r2SCAN+U+rVV10 run on Rb3Cd2NiCl9 [P-3m1, No. 164] finished: maximum spin moment within an atomic sphere = 1.68 Bohr magnetons
r2SCAN+rVV10 run on NaGdCl4 [P-1, No. 2] finished: maximum spin moment within an atomic sphere = 6.94 Bohr magnetons
r2SCAN+U run on Li2CoGeO4 [Pc, No. 7] finished: maximum spin moment within an atomic sphere = 2.50 Bohr magnetons, altermagnetic stabilisation energy, min E_other − min E_AM = -2.8 meV per magnetic atom
r2SCAN+U run on MgFeP2O7 [P-1] finished: maximum spin moment within an atomic sphere = 3.39 Bohr magnetons
DFT (r2SCAN) run on Sr2CoAuN [P4/mmm] finished: maximum spin moment within an atomic sphere = 1.29 Bohr magnetons
DFT (r2SCAN) run on TiCoPdSn [F-43m] finished: maximum spin moment within an atomic sphere = 1.64 Bohr magnetons
DFT (r2SCAN) run on Pt2CrAl [P4/mmm, No. 123] finished: maximum spin moment within an atomic sphere = 3.42 Bohr magnetons
r2SCAN+rVV10 run on EuLu2Se4 [Pnma, No. 62] finished: maximum spin moment within an atomic sphere = 6.87 Bohr magnetons, altermagnetic stabilisation energy, min E_other − min E_AM = -0.4 meV per magnetic atom
DFT (r2SCAN) run on Ag2PdRuF8 [P-1, No. 2] finished: maximum spin moment within an atomic sphere = 1.14 Bohr magnetons
DFT (r2SCAN) run on HfCo6Si4 [P-6m2, No. 187] finished: maximum spin moment within an atomic sphere = 0.69 Bohr magnetons
DFT (r2SCAN) run on Na8Cu5O10 [Cm, No. 8] finished: maximum spin moment within an atomic sphere = 0.60 Bohr magnetons
DFT (r2SCAN) run on L21 CeAu2In finished: maximum spin moment within an atomic sphere = 0.92 Bohr magnetons
DFT (r2SCAN) run on MgMn5Pd6 [Cmmm, No. 65] finished: maximum spin moment within an atomic sphere = 4.14 Bohr magnetons
r2SCAN+U run on Ti4VO8 [P1, No. 1] finished: maximum spin moment within an atomic sphere = 1.87 Bohr magnetons
r2SCAN+U run on K2NpO2Br4 [C2/m, No. 12] finished: maximum spin moment within an atomic sphere = 0.82 Bohr magnetons
r2SCAN+U run on RbCoAsO4 [R-3, No. 148] finished: maximum spin moment within an atomic sphere = 2.62 Bohr magnetons